HSE06 run on Ce2PuN4 in Pbam finished: theoretical band gap = 1.05 eV
r2SCAN+rVV10 run on C8H8Br2CoN2S2 in C2/c finished: electron density of states mass = 5.2 m_e, effective density of conduction states at 300 K = 3e+20 per cm³, distance to the next conduction band of its spin = 0.23 eV, hole mass = 13 m_e, hole density of states mass = 7.8 m_e, effective density of valence states at 300 K = 5.5e+20 per cm³
r2SCAN+rVV10 run on C5H9Cl2N3 in P2_1/c finished: hole mass (at 3° from the normal to the bc plane) = 4.1 m_e, hole mass (along b) = 5.5 m_e, hole mass (at 3° from c) = 13 m_e
r²SCAN run on barium iridium germanide BaIr2Ge2 in I4/mmm finished: volume = 21.4 Å³/atom
r²SCAN run on Ti-Ni-Al compound Ti2Ni4Al3 in P-3m1 finished: reflectance (450 nm) = 50 %, reflectance (550 nm) = 49 %, reflectance (633 nm) = 48 %, reflectance (650 nm) = 48 %
r2SCAN+rVV10 run on barium rhodium silicide BaRhSi in P4/nmm finished: shear modulus = 22.1 GPa, Young's modulus = 55.0 GPa, Poisson ratio = 0.24, density = 5.39 g/cm³, hydrostatic bulk modulus = 27.2 GPa, universal anisotropy index = 5.2
r²SCAN run on Fe-Ni compound Fe3Ni7 in C2/m finished: elastic constant (C46) = -1.3 GPa
r²SCAN run on MoGaB in Cmcm finished: field gradient Vzz (Mo) = 2.41 ×10²¹ V/m², field gradient's asymmetry (Mo) = 0.52, quadrupole coupling size (Mo) = 1.28 MHz, highest NQR line (Mo) = 0.367 MHz, field gradient Vzz (Ga) = -3.98 ×10²¹ V/m², field gradient's asymmetry (Ga) = 0.49
r2SCAN with spin–orbit coupling run on CaKGeBr5 in C2/c finished: valence spin splitting = 0.00 meV, valence spin splitting coefficient α = 0.00 eV Å, conduction spin splitting = 0.00 meV, conduction spin splitting coefficient α = 0.00 eV Å
r²SCAN run on SnSc4SiC2 in P-6m2 finished: states at Fermi level with spin-orbit coupling = 0.20 per eV per atom
r2SCAN+rVV10 run on ordered BBr0.5Cl2.5 in Pm finished: nearest neighbours (B–Cl) = 1.74 Å, nearest neighbours (B–Br) = 1.90 Å
r²SCAN run on Nb-Rh-Pt compound Nb2Rh3Pt in Cmmm finished: formation energy = -0.57 eV/atom